Computed values

compound & symmetry & theory & volume per atom [Å³ per atom] \\
\hline
Fe$_{2}$Mn$_{2}$O$_{9}$Sc$_{2}$ & P2$_{1}$/c & PBE+U & 12 \\